Calculated properties

Crystal  Space group  Case  Functional  Remark  Result
α-gallium mononitride  -  Mo at an interstitial site (Mo$_{i}$), charge +1, spin 1/2, about C3v symmetry, nucleus: Mo with 6 N at 2.25 to 2.36 Å and 6 Ga at 2.30 to 2.69 Å, part of the defect and with the most spin  r2SCAN on HSE06 geometries  -  net spin within the atom's Voronoi cell 0.774 electrons
amorphous In-Zn mixed oxide with a molar In-to-Zn ratio of 2:1  -  O atom (bonded to 4 In; to 3 In without the defect; 3.56 Å from the defect) at interstitial H (charge +1; as a hydroxyl; nearest metals In at 2.6 Å, In at 2.7 Å, In at 2.8 Å, In at 2.9 Å and In at 3.0 Å)  LAK on r2SCAN geometries  such values missed their lab check; a learned potential made the glass  ¹⁷O C_Q 3.16 MHz
elemental ruthenium  Fm$\bar{3}$m  under uniaxial tension along [210], all other stress components relaxed  r²SCAN  past the first instability in r2SCAN  d(Ru–Ru) (most elongated Ru–Ru bond, tensile strain ε = 7.5%) 2.839 Å; d(Ru–Ru) (most elongated Ru–Ru bond, tensile strain ε = 10%) 2.897 Å; d(Ru–Ru) (most elongated Ru–Ru bond, tensile strain ε = 12.5%) 2.956 Å; d(Ru–Ru) (most elongated Ru–Ru bond, tensile strain ε = 15%) 3.018 Å; d(Ru–Ru) (most elongated Ru–Ru bond, tensile strain ε = 16.1%) 3.047 Å; d(Ru–Ru) (most elongated Ru–Ru bond, tensile strain ε = 17.5%) 3.083 Å
a-HfSiO$_{4}$  -  reaction Si-O + NH3 → Si-NH2 + H-O of one molecule with one Si-O bond, one site chosen for a low-lying TS, d(Si–O) = 1.6 Å, ∠Si–O–Si = 130°, 4 O on the attacked Si, 2 Si on the leaving O  PBE0-D3(BJ) on r2SCAN+rVV10 geometries  the same calculation in r2SCAN+rVV10 missed its lab check on reaction energies; a learned potential made the glass; the search is unsure in glasses with a metal; the attacked bond doesn't fully break  overall reaction energy from the free gas molecule and guest-free glass to the product (negative if downhill) -0.50 eV
Ge(110):H (1 H per top Ge)  -  etch step (*Ge)(*GeH)2Ge(OH) + H2O(g) + H2O(g) → (*Ge)(*GeH)Ge(OH)2 + *GeH2 + H2O(g) (H2O breaking the Ge-Ge chain bond, with a second H2O as the proton's relay), supercell cross-section 1.36 nm²  r2SCAN+rVV10  -  change in outward dipole moment per cell from the initial surface to the transition state 0.28 e Å; change in supercell dipole along the outward surface normal, from the pre-reaction surface to the post-reaction surface free of gaseous products 0.06 e Å
the aqueous cleavage of the Si-Ge bond of SiF3-Ge(SiH3)3 (a cluster model of SiGe) by HF2⁻  -  3 further explicit waters, etchant at 1 mol/L, associative path  r2SCAN-D4/SMD//B3LYP-D4  this method missed its lab check  Gibbs free energy at 25 °C of adduct intermediate Int1 referenced to the infinitely separated reactants -19.2 kJ mol⁻¹; Gibbs free energy of TS2 (Si–F bond formation with H transfer) relative to the separated reactants at 25 °C -5.5 kJ mol⁻¹; G$_{rel}$ of intermediate 2 (adduct, 25 °C, reference: reactants at infinite separation) -29.4 kJ mol⁻¹; free energy of the third transition state (Si-Ge bond breaking) with respect to the isolated reactants at 25 °C -15.7 kJ mol⁻¹; Gibbs energy at 25 °C of the third reaction intermediate (bond broken, new group bonded to the center) minus that of the separated reactants -37.4 kJ mol⁻¹; Gibbs free energy change at 25 °C from the separated reactants to transition state 4 (H-transfer step) -39.9 kJ mol⁻¹
a-Si$_{4}$O$_{5}$N$_{2}$  -  reaction Si-N + HCl → Si-Cl + H-N of one molecule with one Si-N bond, one representative bond, length 1.73 Å, reacting Si center with 2 O and 2 N neighbors, departing N with 3 Si at 107° and 129° relative to the bond  r2SCAN on r2SCAN+rVV10 geometries  not checked against measurements; a learned potential made the glass  initial-state energy (molecule next to the bond) referenced to the free gas and the bare glass -0.20 eV
near-interfacial V_O center in the SiO$_{2}$ (amorphous)/β-Ga$_{2}$O$_{3}$($\bar{2}$01) stack  -  6.1 Å into the β-Ga2O3 from interface 2, at a site bonded to 4 Ga, Fermi level at the VBM of β-Ga2O3, against O2 molecules  r²SCAN  one site in one model; not converged with the cell's size; an unsure charge correction; not checked against measurements  E^f (q = +2) 0.25 eV
amorphous In-Ga-Zn oxide (In:Ga:Zn = 5:1:3)  -  O atom (bonded to 2 In and 1 Zn; to 2 In and 2 Zn without the defect; 2.90 Å from the defect) at an O vacancy holding one H (charge +1; as H on metal; the missing O was bonded to 1 In, 1 Ga and 1 Zn; nearest metals Ga at 1.7 Å, Zn at 1.8 Å, In at 2.3 Å, Zn at 3.4 Å and In at 3.5 Å)  r²SCAN  not checked against measurements; a learned potential made the glass; without the cell's charged background, about 0.2 eV higher per unit of positive charge; with the core hole its sign may differ  O 1s XPS binding energy shift (initial-state approximation) referenced to the mean of all O sites in the defect-free film -0.02 eV; initial-state contribution to the O 1s binding energy shift, referenced to the same atom with no defect present 0.10 eV
melt-quenched amorphous InGaZnO$_{4}$ (quench rate 270 K/ps)  -  O atom (bonded to 3 In and 1 Zn; 3.23 Å from the defect) at an O vacancy with one H 2.3 Å away (charge -1; as H on metal; the missing O was bonded to 2 In and 2 Zn; the metals nearest to the vacant site are Zn at 1.6 Å, In at 1.8 Å, Zn at 1.9 Å, In at 2.3 Å and Ga at 3.4 Å)  LAK on r2SCAN geometries  such values missed their lab check; a learned potential made the glass; it may ionize in a larger cell; metals trap two of the electrons, and in HSE06 such forms are almost never as stable as charge +1  ¹⁷O C_Q -1.88 MHz
hydroxylated monoclinic ZrO$_{2}$(001) surface (7.5 bridging OH/nm²)  -  Si atom (in C3H9Si; bonded to 3 C, and to O of the surface) of reacted SiMe3Cl (split into C3H9Si (on O) and Cl (on Zr)), at a coverage of 0.93/nm²  r2SCAN ΔSCF on r2SCAN+rVV10 geometries  not checked against measurements; other products may be lower  core-level shift (CLS) of Si 2p3/2 relative to the Si atom with 3 C and one Cl as nearest neighbors in the free Me3SiCl molecule -1.17 eV; initial-state Si 2p3/2 binding energy shift vs. Si bonded to 3 C and Cl in gas-phase SiMe3Cl -0.08 eV; screening contribution to the Si 2p3/2 binding-energy shift relative to Si bonded to 3 C and Cl in chlorotrimethylsilane vapour -1.09 eV
SiO$_{2}$(101) (α-cristobalite, 4.9 single silanols/nm²)  -  band of the O-H stretch of weakly hydrogen-bonded OH bonded to Si (the lower in wavenumber of 2 such; one mode per cell) at the reacting site after the step O-MoOCl3* + H → O-MoOCl2* + HCl (earlier: MoOCl4 binds at O-H and loses Cl as HCl), supercell cross-section 1.6 nm²  r2SCAN+rVV10  the product may have lower forms  average interatomic distance in the bonds that stretch 0.967 Å; axial component of the bond's Cartesian interatomic force constant 46.9 eV/Å²; H-bond length d(H···Cl) 2.40 Å